compound; space group; functional; square root of the Fermi-surface average of v_F² [10⁵ m/s]; Drude plasma frequency for E ∥ a [eV]; intraband plasma frequency for b-axis polarisation [eV]; unscreened plasma frequency along c [eV]
Sr2Pd3In; R-3m; r2SCAN; 5.63; 3.69; 3.69; 4.47
ψ-Au3In2; -; r2SCAN; 12.09; 7.17; 7.17; 6.25
rhombohedral ZnAl4; R-3m, #166; r2SCAN; 14.30; 10.68; 10.68; 10.49
TaNb2Au; Cmmm; r2SCAN; 5.29; 5.87; 5.40; 4.56
orthorhombic WOsB2; Amm2, #38; r2SCAN; 5.62; 7.62; 4.69; 6.38
rhombohedral Ti3Ru4Si; R-3m, #166; r2SCAN; 2.14; 0.63; 0.63; 0.59
monoclinic BaPdSn; P21/c, #14; r2SCAN; 4.47; 2.40; 1.69; 2.24
CsCl-type IrAl; -; r2SCAN; 7.38; 4.38; 4.38; 4.38
tetragonal Pd5ZnS; P4/mmm, #123; r2SCAN; 3.83; 2.64; 2.64; 3.27
orthorhombic K2SnBi; Pbcm, #57; r2SCAN; 5.68; 0.56; 0.61; 3.61
hexagonal InTaS2; P-6m2, #187; r2SCAN; 5.67; 4.04; 4.04; 2.86
FeNiAs; Pm; r2SCAN; 1.40; 0.94; 1.12; 1.00